DFT results

crystal  case  theory  remark  εxx^∞ (x ⊥ c)  ε∞ parallel to c
wz-AlN:Zn,Si with 16.7% Zn and 16.7% Si as percentages of all cation sites  (0001) film, 0% epitaxial strain, one Al32Zn8Si8N48 SQS supercell  r2SCAN+rVV10  this method missed its lab check  4.47  4.66
w-ZnO:Mg with Mg at 25% of cation sites, filling adjacent (0001) cation layers successively  Zn36Mg12O48 periodic cell, no epitaxial constraint, relaxed lattice  r²SCAN  the same calculation in r2SCAN+rVV10 missed its lab check  3.85  3.80